Simulation summary

DFT (LDA) gives Sr$_6$AlFeO$_2$ (Fm$\bar{3}$m) (-1% uniaxial strain parallel to [111]) a net magnetic moment of 0.22 μB per atom.
DFT (LDA) predicts that D03 Fe$_3$Ga has a net magnetic moment of 1.39 μB per atom.
optB88-vdW gives Fr2MoAgI6 (Fm-3m) a net magnetic moment of 0.30 μB per atom.
rMS-RPBEl predicts that AuBe5-type ZrNi$_5$ has a net magnetic moment of 0.25 μB per atom.
SCAN gives Cu2SnSiO6 (Pmm2) (+0.75% shear strain between [100] and [010]) (remark: not the ground state) a net magnetic moment of 0.20 μB per atom.
DFT (LDA) gives ZnMnSn (P4/nmm) (remark: not the ground state) a net magnetic moment of 0.82 μB per atom.
r²SCAN+SOC gives Dy$_2$CuAu (Fm$\bar{3}$m) a net magnetic moment of 2.40 μB per atom.
DFT-PBEsol predicts that Fe2NiPd (Cmmm) has a net magnetic moment of 1.60 μB per atom.
TM gives Mo2O2IBr3 (P1) (remark: doubtful) a net magnetic moment of 0.31 μB per atom.
DFT-HSE06 predicts that MoMn$_2$Al (Fm$\bar{3}$m) (ε$_{biax}$ = -4.5% in the (001) plane) (remark: doubtful) has a net magnetic moment of 1.42 μB per atom.
LC-ωPBE gives Eu2FeH6 (Fm-3m) (+1% biaxial strain in the (001) plane) a net magnetic moment of 1.56 μB per atom.
TM gives Na$_2$TiCrSe$_4$ (P2/m) a net magnetic moment of 0.50 μB per atom.